{"compound": "intermetallic MnFe₂Al₃", "space_group": "Pmmm", "method": "DFT-r2SCAN", "density of states at the Fermi energy [per eV per atom]": 0.39}
{"compound": "ordered Sr₀.₂₅Ca₀.₇₅", "space_group": "C2/m", "method": "DFT-r2SCAN", "density of states at the Fermi energy [per eV per atom]": 0.42}
{"compound": "UFe5Si3", "space_group": "P4/mmm", "method": "DFT-r2SCAN", "density of states at the Fermi energy [per eV per atom]": 0.69}
{"compound": "CrFeRuGa", "space_group": "Imm2", "method": "DFT-r2SCAN", "density of states at the Fermi energy [per eV per atom]": 0.70}
{"compound": "calcium aluminum nitride (Ca₅Al₂N₄)", "space_group": "Cmce", "method": "DFT-r2SCAN", "density of states at the Fermi energy [per eV per atom]": 0.098}
{"compound": "Sr4IrCl3", "space_group": "P2/c", "method": "r2SCAN+rVV10", "density of states at the Fermi energy [per eV per atom]": 0.12}
{"compound": "BaCaAg", "space_group": "I4mm", "method": "DFT-r2SCAN", "density of states at the Fermi energy [per eV per atom]": 0.71}
{"compound": "calcium tin arsenide (Ca₄SnAs)", "space_group": "P4/mmm", "method": "DFT-r2SCAN", "density of states at the Fermi energy [per eV per atom]": 0.26}
{"compound": "intermetallic MnAl₃", "space_group": "Pnma", "method": "DFT-r2SCAN", "density of states at the Fermi energy [per eV per atom]": 0.36}
{"compound": "Sr5Ag", "space_group": "C2/m", "method": "DFT-r2SCAN", "density of states at the Fermi energy [per eV per atom]": 0.77}
{"compound": "Y3NiN", "space_group": "Cmcm", "method": "DFT-r2SCAN", "density of states at the Fermi energy [per eV per atom]": 0.61}